r2SCAN+rVV10+SOC run on Ti2NbAl9(0 0 1) (Immm), 17.2-Å-thick slab finished: workfunction = 4.50 eV
DFT-LDA run on VPd5(1 0 0) (Cmmm), 7.7-Å-thick slab (remark: doubtful) finished: workfunction = 5.06 eV